PBEsol run on RuCr₄, (100)-oriented film, thickness ≈ 10 Å, indexed as {210} in the underlying cubic cell, Ta substituted for the outermost Cr finished: mean distance to the nearest neighbour = 2.408 Å, height between the outermost atoms = 8.970 Å, distance from a replaced site to the nearest atom of the rest of the film = 2.525 Å